DFT results

compound & case & theory & remark & segregation energy from its most stable form, which pushes one Ni off its site into an interstice, in bulk NiSi (negative if bound) [eV] \\
\hline
interstitial O at the coincidence interface of Pnma NiSi(010) with Ta-terminated WC-type TaN(0001) & most stable interstitial site, one solute atom per 1.42 nm², matched at 5:19 surface cells, rotated by 7.4°, TaN strained by 3.5% and -3% & r²SCAN & not checked against measurements; an idealized interface, with no sites tried inside the TaN & -3.15 \\